Simulation summary

vdW-DF3-opt2 gives a substitutional Cd impurity at the Ga site in intermetallic La2GaAl5 in Amm2 (site fraction 1/4) a substitution energy of 0.69 eV.
DFT (PBEsol) predicts that a neutral vacancy on the Ta sublattice (next to 5 Ta and 3 W) in intermetallic Ta3W2Mo in Pm (relative to the pure elements, supercell of 36 atoms) has a formation energy of 3.77 eV.